Simulation summary

At the r2SCAN level, Zr2TlC (P6_3/mmc) shows a G-modulus of 82 GPa and a tensile modulus of 202 GPa.
According to r2SCAN, ZnAlBS4 (I-4) has a G-modulus of 36 GPa and a tensile modulus of 93 GPa.
At the r2SCAN level, NdRh3Si2 (Imma) shows a G-modulus of 100 GPa and a tensile modulus of 254 GPa.
According to r2SCAN, Zr8O3N (C2/m) has a G-modulus of 100 GPa and a tensile modulus of 252 GPa.